{"formula": "Ag3F2Li", "sg": "P-3m1, trigonal", "xc": "r²SCAN, with the LDA for the positron", "perfect-crystal positron annihilation lifetime [ps]": 141}
{"formula": "Ge3LaY3", "sg": "R3c, rhombohedral", "xc": "r²SCAN, with the LDA for the positron", "perfect-crystal positron annihilation lifetime [ps]": 193}
{"formula": "O7V8", "sg": "Fm-3m, cubic", "xc": "r²SCAN, with the LDA for the positron", "perfect-crystal positron annihilation lifetime [ps]": 113}
{"formula": "As2Se7Sr10", "sg": "Pnnm, orthorhombic", "xc": "r²SCAN, with the LDA for the positron", "perfect-crystal positron annihilation lifetime [ps]": 244}
{"formula": "hexagonal La2O3", "sg": "P-3m1", "xc": "r²SCAN, with the LDA for the positron", "perfect-crystal positron annihilation lifetime [ps]": 155}